| compound | space group | case | method | result | measured |
|---|---|---|---|---|---|
| spinel CdIn2O4 | Fd-3m | - | BLYP | formation energy -1.46 eV atom⁻¹ | - |
| CdSiP2 | I-42d | on the r2SCAN structure | mBJ | theoretical energy gap 2.02 eV | band gap 2.2 eV (chalcopyrite, 0 K) |